At the r²SCAN level, Sc4RhPdGa2 (space group R-3m) shows a shear modulus of 39.5 GPa, a Young's modulus of 106 GPa, a Poisson's coefficient ν of 0.34, a density of 6.08 g cm⁻³, a bulk modulus of elasticity of 109 GPa and a universal anisotropy index A^U of 0.75.
According to r²SCAN, Hf3Zr3FeBi2 (space group P-62m) has a ΔEf of -0.32 eV atom⁻¹.